Computed values

Q: What does r2SCAN0 give for rubidium hexafluorobismuthate (R$\bar{3}$)?
A: The calculated width of the largest electronic gap close to E$_{F}$ is 6.780 eV and the calculated HOMO-LUMO gap is 6.780 eV.